Computed values

* H_i near the Al2O3/Al0.25Ga0.75N(0001) interface, 5.0 Å into the Al0.25Ga0.75N from interface 2, the N face, (000-1), of Al0.25Ga0.75N against Al2O3, bonded to 1 N at charge +1, bonded to 2 Al + 1 Ga at charge -1: TASK (remark: one site in one model; shallow levels aren't counted) stable charge with the Fermi level at the VBM of Al0.25Ga0.75N 1 e, stable charge with the Fermi level at the CBM of Al0.25Ga0.75N -1 e